With r2SCAN+rVV10, we obtain for the indium telluride In₂Te₅ (Cc) a calculated band gap energy Eg of the free-standing monolayer of 1.35 eV, a calculated minimum vertical band gap of the free-standing layer of 1.59 eV and a calculated SOC-included band gap Eg of the monolayer of 1.29 eV. Calculations on AlOF (Pmmn) with HSE06 yield a calculated band gap energy Eg of the free-standing monolayer of 7.70 eV. Calculations on CuNb2Te4 (P3m1) with r2SCAN+rVV10 yield a calculated band gap energy Eg of the free-standing monolayer of 0.00 eV. Calculations on InAsTe₃ (P2₁/m) with r2SCAN+rVV10 yield a calculated band gap energy Eg of the free-standing monolayer of 0.14 eV, a calculated minimum vertical band gap of the free-standing layer of 0.19 eV and a calculated SOC-included band gap Eg of the monolayer of 0.07 eV. Calculations on C₇H₆CoN₄ (C2/c) with HSE06 yield a calculated band gap energy Eg of the free-standing monolayer of 4.32 eV. Calculations on ZrP₂O₆F₂ (P3̄m1) with HSE06 yield a calculated band gap energy Eg of the free-standing monolayer of 6.09 eV. With HSE06, we obtain for AuBS₂ (C2/c) a calculated band gap energy Eg of the free-standing monolayer of 2.69 eV. With HSE06, we obtain for the lead tin iodide PbSnI₄ (C2/m) a calculated band gap energy Eg of the free-standing monolayer of 2.82 eV. Calculations on VPS₄ (C2/m) with HSE06 yield a calculated band gap energy Eg of the free-standing monolayer of 2.00 eV. With HSE06, we obtain for HfSe₂S (P2₁/m) a calculated band gap energy Eg of the free-standing monolayer of 1.25 eV. Calculations on ZrAs₂Te (Pm) with HSE06 yield a calculated band gap energy Eg of the free-standing monolayer of 0.47 eV. Calculations on the rhodium telluride RhTe₂ (P3̄m1) with r2SCAN+rVV10 yield a calculated band gap energy Eg of the free-standing monolayer of 0.00 eV. Calculations on Pd₂GeO₆ (C2/m) with HSE06 yield a calculated band gap energy Eg of the free-standing monolayer of 3.33 eV. Calculations on CuBiP₂Se₆ (R3̄) with r2SCAN+rVV10 yield a calculated band gap energy Eg of the free-standing monolayer of 1.69 eV, a calculated minimum vertical band gap of the free-standing layer of 1.74 eV and a calculated SOC-included band gap Eg of the monolayer of 1.44 eV. Calculations on NbTeSe (P3m1) with r2SCAN+rVV10 yield a calculated band gap energy Eg of the free-standing monolayer of 0.00 eV. Calculations on the titanium chloride TiCl₃ (P3₁) with HSE06 yield a calculated band gap energy Eg of the free-standing monolayer of 2.83 eV. Calculations on the palladium iridium telluride Pd₂IrTe₆ (P3̄1m) with r2SCAN+rVV10 yield a calculated band gap energy Eg of the free-standing monolayer of 0.00 eV. Calculations on Ta2Mo2O11 (R-3m) with HSE06 yield a calculated band gap energy Eg of the free-standing monolayer of 4.19 eV. With HSE06, we obtain for Sb2Te3 (P-3m1) a calculated band gap energy Eg of the free-standing monolayer of 1.08 eV. With HSE06, we obtain for Sb₂TeSe₂ (R3̄m) a calculated band gap energy Eg of the free-standing monolayer of 1.25 eV.